Crystal & Space group & Theory & Remark & Result \\
\hline
Ba₂RuH₆ (barium ruthenium hydride) & Fm-3m & DFT-r2SCAN & - & energy to give off H2 2.00 eV per molecule; mass that the first step gives off as H2 1.58 % \\
KMgH3 & Pm-3m & DFT-r2SCAN & - & energy to give off H2 1.13 eV per molecule; mass that the first step gives off as H2 0.76 % \\
NaCa₂ReH₆ (sodium calcium rhenium hydride) & P2₁/c & DFT-r2SCAN & the crystal is unstable & energy to give off H2 0.44 eV per molecule \\
K2LiAlH6 & R-3m & DFT-r2SCAN & - & energy to give off H2 1.05 eV per molecule; mass that the first step gives off as H2 3.13 % \\
KBH4 & P42/nmc & DFT-r2SCAN & - & energy to give off H2 1.23 eV per molecule; mass that the first step gives off as H2 5.61 % \\